Simulation summary

Within PBEsol, a sheet of LiO4Br is found to have a CBM depth below vacuum of 4.94 eV. Within r2SCAN, a sheet of PtAsF (uniaxially strained in-plane by +3%, normal to a shortest lattice vector) (remark: doubtful) is found to have a CBM depth below vacuum of 4.23 eV.